Computed values

At the r2SCAN+rVV10 level, the (310) surface of antimony pentafluoride (#15) shows a surface energy of 0.16 J/m².
At the r2SCAN+rVV10 level, the (121) surface of CdZnSn2As4 (I-4) shows a surface energy of 0.77 J/m².